Calculated properties

| compound | symmetry | theory | result |
|---|---|---|---|
| Hf$_4$V$_4$Si$_3$Ge | #38 | r2SCAN meta-GGA | mean interatomic distance between silicon and its 9 nearest neighbouring atoms 2.646 Å |
| PdPtNi$_2$Si$_2$ | #11 | r2SCAN meta-GGA | mean interatomic distance between silicon and its 9 nearest neighbouring atoms 2.445 Å |
| Zr$_2$Ru$_3$NiSiGe$_2$ | #6 | r2SCAN meta-GGA | mean interatomic distance between silicon and its 9 nearest neighbouring atoms 2.581 Å; mean interatomic distance between germanium and its 9 nearest neighbouring atoms 2.653 Å |
| Ti$_3$MoCo$_2$SiGe$_2$ | #6 | r2SCAN meta-GGA | mean interatomic distance between silicon and its 9 nearest neighbouring atoms 2.528 Å; mean interatomic distance between germanium and its 9 nearest neighbouring atoms 2.545 Å |
| ScNbFeSi$_2$ | #12 | r2SCAN meta-GGA | mean interatomic distance between silicon and its 9 nearest neighbouring atoms 2.608 Å |
| Hf$_2$V$_2$SiGe | #63 | r2SCAN meta-GGA | mean interatomic distance between silicon and its 9 nearest neighbouring atoms 2.656 Å |
| Ta$_4$Pt$_4$Si$_3$Ge | #6 | r2SCAN meta-GGA | mean interatomic distance between silicon and its 9 nearest neighbouring atoms 2.603 Å; mean interatomic distance between germanium and its 9 nearest neighbouring atoms 2.646 Å |
| MgSc$_2$SnSi | #26 | r2SCAN meta-GGA | mean interatomic distance between silicon and its 9 nearest neighbouring atoms 2.842 Å |
| Hf$_2$TiSiGe | #8 | r2SCAN meta-GGA | mean interatomic distance between silicon and its 9 nearest neighbouring atoms 2.730 Å; mean interatomic distance between germanium and its 9 nearest neighbouring atoms 2.746 Å |